First-principles data

HfGeO4 (P-421m), (100) surface, 6.9 Å film | DFT-LDA (remark: doubtful: it includes the strain energy of another functional's geometry) | surface energy per unit area: 1.50 J m⁻²
CrTi₃N₄ (R3̄m, No. 166) | DFT (PBEsol) | transverse wave speed cT in a polycrystalline solid: 5.782 km s⁻¹ | Debye temperature from elastic constants: 915.0 K
T-NbYO₄, (001) surface, 13.6 Å film | r2SCAN+D3(BJ) | CBM depth below vacuum: 3.39 eV
BaCoGe (P4/nmm) | HSE06 hybrid DFT | electronic DOS in a window of about ±0.2 eV centered on the Fermi energy: 0.410 states/eV per atom | spin polarisation in the vicinity of the Fermi level: -42.36 % | highest spin moment of any atom: 0.050 μB
Ba4LaSn3O12 (Im-3m) | DFT-LDA | electronic DOS in a window of about ±0.4 eV centered on the Fermi energy: 0.581 states/eV per atom
Sn₂Ge₃Si₇ (Pm, No. 6), P_{Ge} defect (site 2 of 3), 1 in 6 | r2SCAN meta-GGA (remark: doubtful) | substitution energy E_sub: 0.57 eV
Sn₃TiS₅Se₃ (P1, No. 1) | HISS | electronic DOS in a window of about ±0.4 eV centered on the Fermi energy: 0.034 states/eV per atom
Al5PSbAs3 (Cm) | DFT (PBEsol) | harmonic mean of the directional hole effective masses: 0.330 m0 | Voigt–Reuss–Hill shear modulus: 37.91 GPa | polycrystalline Young's modulus (Hill): 96.36 GPa | maximum zone-centre phonon frequency ω_max of the modelled cell: 412.4 cm⁻¹ | mixing energy relative to Al₅PAs₄ and Al₅PSb₄ in the Imm2 structure: 12.69 meV atom⁻¹ | νH: 0.271
CuKO₂, (100)-oriented film, about 9 Å thick, with Na for the outermost K | DFT (PBEsol) | mean nearest-neighbour distance: 1.974 angstrom | vertical distance between the top and bottom atoms: 5.837 angstrom | shortest interatomic distance between a substituted site and the remainder of the film: 2.264 angstrom
Na2TaVSe4 (P-6m2), (11-20) surface, 3.5 Å film | r2SCAN meta-GGA | surface energy per unit area: 0.57 J m⁻²
MoW₂Ta₂S₁₀ (Cm, No. 8), isolated sheet, 1 layer | r2SCAN+D3(BJ) | cleavage energy Ecl: 0.47 J m⁻²
BaLi₂SiTe₄ (I4̄2m, No. 121), (100) surface, 15.0 Å film | SOGGA | computed Eg (direct): 1.052 eV
CoRuMo₂Ta₄ (R3̄m, No. 166), vanadium replacing Mo, 1 in 8 | r2SCAN meta-GGA (remark: doubtful) | electronic DOS in a window of about ±0.4 eV centered on the Fermi energy: 0.468 states/eV per atom | spin polarisation in the vicinity of the Fermi level: 25.50 % | total spin moment per cell: 4.243 μB | highest spin moment of any atom: 1.520 μB
CaOBr (C2/m, No. 12) | MACE-MPA-0+D3(BJ) (machine-learned potential) | heat of formation: -2.32 eV atom⁻¹
Sc3IrRh2Sn3 (P-62m), (10-10) surface, 6.4 Å film | HSE06 hybrid DFT | E_vac − EF: 3.99 eV
FePt6Cu (P4/mmm), Ru substituting for Fe, 1 in 4 | DFT (PBEsol) | substitution energy E_sub: 0.88 eV
ZnCa₅O₆ (C2/m, No. 12), (010) surface, 5.0 Å film | r2SCAN+D3(BJ) | ionisation energy: 3.01 eV
VSn (I4/mmm), (001) surface, 7.4 Å film | HSE06 hybrid DFT | E_vac − EF: 4.51 eV
Nb₂SrBa₃O₉ (P3̄m1, No. 164), Rb_{Ba} defect (12-fold site), 1 in 9 | r2SCAN meta-GGA | unit-cell edge length a: 6.009 angstrom | c: 7.465 angstrom | average distance from the impurity site to the 12 nearest atoms: 3.076 angstrom | ΔV_atom/V_atom: -0.682 %
Ni₂CeSi₂ (I4/mmm, No. 139), (100) surface, 8.0 Å film | DFT (PBEsol) | magnetization M: 0.09 μB per atom
Y2PdGa (P4/mmm), (110) surface, 9.9 Å film | r2SCAN+SOC (remark: doubtful) | electronic DOS in a window of about ±0.2 eV centered on the Fermi energy: 0.605 states/eV per atom
In6GaSn2 (C2/m) | DFT (PBEsol) | mean atomic volume: 25.0 Å^3/atom
Al₃Zr₂Hf₂ (P6/mmm, No. 191), Ti_{Zr} defect, 1 in 12 | HISS | electronic DOS in a window of about ±0.4 eV centered on the Fermi energy: 0.374 states/eV per atom
AuPdV (I4mm, No. 107), (100) surface, 11.0 Å film | SevenNet-0 (machine-learned potential) | surface energy per unit area: 1.48 J m⁻²